[BEEF-vdW] YMn₂Sn₂ [I4/mmm], same cell size and shape as YMn₂Ge₂: density of states N(E) averaged over approximately E_F ± 0.2 eV = 0.562 states/eV per atom, DOS spin polarization near E_F = -27.77 %, largest local magnetic moment (spin contribution) = 2.104 μB
[vdW-DF2] HfTaCS [P-6m2]: density of states N(E) averaged over approximately E_F ± 0.2 eV = 0.363 states/eV per atom